Calculations on the point defect V_Se^× (next to 1 Cd, 2 Pb and 3 Sn) in PbCdSn2Se4 in P-1 (32-atom simulation cell, with respect to the elemental phases) with r2SCAN+rVV10+SOC (remark: doubtful: it includes the strain energy of another functional's geometry) yield an E_form of 2.1 eV. Calculations on As substituting for Sn in Y5Sn3 in P63/mcm (1 in 12) with r²SCAN yield a cell parameter a of 8.922 angstrom, a unit-cell parameter c of 6.560 angstrom, a mean dopant–neighbour distance over the 11 closest atoms of 3.325 angstrom and a relative change in volume per atom of -1.323 %. Calculations on a neutral Ba vacancy in Ba2Au in I4/mcm (24-atom cell) with GGA-PBEsol yield an average DOS within approximately ±0.4 eV of the Fermi level of 0.992 states/eV per atom. Calculations on CsRbBr2F12 in R-3m with HSE yield an average volume per atom of 18 A^3/atom. With DFT-LDA, we obtain for Ti6AuGa5 in Immm an average DOS within approximately ±0.4 eV of the Fermi level of 0.863 states/eV per atom. With r²SCAN, we obtain for ZnTiO3 (010) in P-1 (9.7 Å thick) a surface energy γ of 0.7 J m-2. Calculations on the point defect Sr_i^× in SrAu3Ge in C2/m (30-atom simulation cell, with respect to the elemental phases) with SevenNet-0 (machine-learned potential) yield an E_form of -0.4 eV. Calculations on the (101) surface of Hf4Ru5Sn in P4/mmm (9.5 Å film) with mTASK yield an average DOS within approximately ±0.2 eV of the Fermi level of 0.319 states/eV per atom. Calculations on the (110) surface of Ir3Rh5 in P4/mmm (7.6 Å film) with r²SCAN yield a WF of 5.3 eV. With rVV10, we obtain for PbCdBr2I2 in C2/m a bulk modulus of 19 GPa. With HSE, we obtain for Ru2RhNi2Al5 in P4mm an average DOS within approximately ±0.2 eV of the Fermi level of 0.254 states/eV per atom. With HSE, we obtain for the point defect V_Sn^× (site 5 of 7) in SnGe in R3m (42-atom simulation cell) an average DOS within approximately ±0.4 eV of the Fermi level of 0.168 states/eV per atom. Calculations on CaB2GeO6 in R-3 with r²SCAN yield a theoretical max. energy gap near E_F of 5.505 eV and a theoretical E_gap (HOMO-LUMO) of 5.505 eV. Calculations on SrCa2Te3 (010) in Immm (16.1 Å thick) with r2SCAN+D3(BJ)-ATM yield an ionization potential (IP) of 4.8 eV. Calculations on Ru2CoAl3 (101) in P4/mmm (11.1 Å thick) with HSE (remark: doubtful: the cells may be in different spin or electronic states, so their differences needn't come from the stated change) yield a WF of 4.1 eV. Calculations on the (101) surface of Ti4Ru5Sn in P4/mmm (9.0 Å film) with GGA-PBEsol yield a WF of 3.8 eV. With GGA-PBEsol, we obtain for the point defect N_C (site 8 of 8) in HfTiC2 in R3m (N doping level: 12.5%) an average DOS within approximately ±0.4 eV of the Fermi level of 0.184 states/eV per atom. Calculations on Ba6Pt2Au in P-31m with r²SCAN yield a cell parameter a of 8.026 angstrom and a unit-cell parameter c of 7.675 angstrom. With HSE, we obtain for the point defect Ga_Al^× in La5Ga4Al in P4/mmm (40-atom simulation cell, with respect to the elemental phases) (remark: doubtful: it includes the strain energy of another functional's geometry) an E_form of -0.4 eV. Calculations on Al3Sc6In2GaN12 in P-1 with r²SCAN yield a D_calc of 5.270 g/cc, a nearest-neighbor distance averaged over all atoms of 2.159 angstrom, a cell parameter a of 6.199 angstrom, a b lattice parameter of 6.284 angstrom, a unit-cell parameter c of 6.954 angstrom and an average bond length from In to its 6 closest atoms of 2.246 angstrom. With vdW-DF, we obtain for the point defect In_Zn (next to 1 Pd and 9 Zn) in LaPdZn11 in P-1 (substituted fraction x = 1/22) an average DOS within approximately ±0.4 eV of the Fermi level of 0.315 states/eV per atom. Calculations on CaPtPdGa2 (100) in P4/nmm (4.1 Å thick) with HSE yield a WF of 3.7 eV. Calculations on 211 MAX phase Ta2AlC with GGA-PBEsol yield an average DOS within approximately ±0.4 eV of the Fermi level of 0.308 states/eV per atom. Calculations on the (101) surface of Ba5Sr4Mg in P4/mmm (17.2 Å film) with GGA-PBEsol yield a surface energy γ of 0.5 J m-2.